First-principles data

1. bare Rh(111), Cl atom (bonded to Mo, and to 2 Rh of the surface; one of 2 alike) of intact adsorbed MoCl5, coverage 1.01 per nm²: r²SCAN+rVV10 (remark: includes a rearrangement of the slab) chlorine–molybdenum bond length 2.59 Å, minimum Cl–Rh bond distance to the substrate 2.43 Å, d_max(Cl–Rh) to the surface 2.52 Å, vertical distance above the highest heavy atom of the adsorbate-free surface 2.1 Å